Computed values

diamond cubic silicon (Fd-3m), Pt at a substitutional site neighboring B at a substitutional site, charge 0, spin 1/2, about C3v symmetry, nucleus: Si with 4 Si at 2.36 to 2.37 Å, 5.77 Å from the atom with the most spin, mean of 3 alike; HSE06; atomic spin population (Voronoi partitioning): 0.011 electrons; atomic s spin population ρ_s (PAW sphere): 0.001 electrons; p-projected spin magnetization within the atom's PAW sphere: 0.004 electrons
4H-silicon carbide (P63mc), vacancy on the C sublattice neighboring a P substitutional on Si, 4H polytype, charge 0, spin 1/2, on the quasi-cubic site of C and the quasi-cubic site of Si, about Cs symmetry, nucleus: Si with 3 C at 1.89 to 1.98 Å, 3.01 Å from the atom with the most spin, mean of 2 alike; PBEsol on HSE06 geometries; atomic spin population (Voronoi partitioning): 0.094 electrons
β-silicon nitride, Y substitutional on Si, charge -2, spin 1/2, about Cs symmetry, nucleus: Si with 4 N at 1.71 to 1.74 Å, 4.63 Å from the atom with the most spin; r2SCAN on HSE06 geometries (remark: this charge is never the stable one); atomic spin population (Voronoi partitioning): 0.029 electrons
low quartz (silicon dioxide), C substitutional on O neighboring a C substitutional on O, charge -1, spin 1/2, about C1 symmetry, nucleus: Si with 3 O at 1.62 to 1.64 Å and 1 C at 1.80 Å, 1.8 Å from the atom with the most spin; r2SCAN on HSE06 geometries; atomic spin population (Voronoi partitioning): 0.026 electrons
baddeleyite-type hafnium dioxide, Cr substitutional on Hf, charge +1, spin 1/2, about C1 symmetry, nucleus: Cr with 6 O at 1.64 to 2.22 Å, part of the defect and with the most spin; PBEsol on HSE06 geometries; atomic spin population (Voronoi partitioning): 1.038 electrons